At the CCSD(T)//PBE0-D3(BJ) level, the gas-phase reaction cyclo[C(CH3)(SiI3)CHCHCHCH] → MeCp + SiI3 (remark: not checked against measurements) shows a reaction enthalpy at 298 K of 277.4 kJ/mol. At the RPBE on rescaled r²SCAN geometries level, an interstitial carbon atom paired with a substitutional chlorine atom on the copper site in copper (Cu) (space group No. 225) (separated by 3.93 Å, 1 host atom adjacent to both, 6 Cu around C, 108-site supercell) (remark: not checked against measurements; may not be converged with the k-mesh) shows a binding energy (positive if they attract) of 0.006 eV.